Computed values

A surface Rh atom (bonded to 9 Rh, and to C of the adsorbate; 0.1 Å above the adsorbate-free surface's top heavy atom; one of 2 alike) beside intact adsorbed CpH on adsorbate-free Rh (111) facet (coverage 1.01 per nm²) was studied in PBEsol ΔSCF on r2SCAN+rVV10 geometries (remark: its lab check passed, but had no case like this), where its core-level Rh 3d5/2 binding energy (from the Fermi level, calibrated to one measured line) equals 306.90 eV and its core-level Rh 3d5/2 binding-energy shift (relative to the substrate's own line) equals -0.32 eV.